formula	symmetry	system	theory	result
Y4TiN4	R-3m, No. 166	neutral nitrogen monovacancy	r²SCAN	change in net magnetic moment per vacancy 0.00 μB
Hf2B3(010) surface	Cmcm, No. 63	-	r²SCAN	r²SCAN ΔE_ads(H) -1.08 eV; r²SCAN ΔE_ads(Cl) -3.03 eV; r²SCAN adsorption energy difference ΔE_H* − ΔE_Cl* 1.95 eV